DFT results

formula  case  theory  remark  result
Ir(111) under 3% of biaxial tension  -  r2SCAN+rVV10  the program warned about an electronic state  work function 5.6 eV
wurtzite-structure AlN containing 8.33 at.% magnesium and 8.33 at.% silicon relative to total cations  (0001) layer biaxially strained by +3%, one Al40Mg4Si4N48 quasirandom cell, no configurational averaging  DFT (LDA)  the same calculation in r2SCAN+rVV10 missed its lab check  optical permittivity perpendicular to c 4.58; optical permittivity along c 4.77
a-InGaZnO4 obtained at a quenching rate of 270 K ps⁻¹  O atom (bonded to 2 Ga and 1 Zn at 1.84 to 1.99 Å), quenched sample no. 8, free of defects  LAK on r2SCAN geometries  such values missed their lab check; a learned potential made the glass  quadrupole coupling C_Q of ¹⁷O 4.04 MHz
gallium(III) phosphide (GaP)  substitutional H on the P site (HP)  r2SCAN with HSE06 band edges  such peaks were too low in GaN  emission peak if radiative (electron capture at charge +2) 1.06 eV
bond scission in a free WF5(SH) molecule to form WF5 and SH  -  PBE0-D3(BJ)//ωB97X-D3(BJ)  not checked against measurements  bond dissociation energy at 0 K 2.37 eV
two-atom system of uncharged F and Si in free space  zero of energy at infinitely separated atoms, lowest electronic state obtained  scalar-relativistic r2SCAN  not checked against measurements  interaction energy (0.35 Å apart) 859.8 eV; interaction energy (0.4 Å apart) 608.2 eV; interaction energy (0.45 Å apart) 444.3 eV; interaction energy (0.5 Å apart) 335.0 eV; interaction energy (0.6 Å apart) 207.2 eV; interaction energy (0.7 Å apart) 131.3 eV
Ta(CH3OH)(CH3O)(NH2)_ad on N-term. ε-TaN(10-11)  -  rev-vdW-DF2  -  shortest bond from adsorbate Ta to surface N 2.00 Å; shortest bond from adsorbate Ta to surface Ta 2.85 Å; shortest bond from adsorbate N to surface Ta 2.17 Å; longest Ta-O bond length within the adsorbate 2.27 Å; longest C-O bond length within the adsorbate 1.45 Å; Ta-N bond length within the adsorbate 2.18 Å
gas-phase ion-pair formation e⁻ + SH(OiPr) → S(OiPr)⁺ + H⁻ + e⁻  -  B2GP-PLYP-D3(BJ)//ωB97X-D3(BJ)  not checked against measurements  thermochemical threshold energy at 0 K 10.92 eV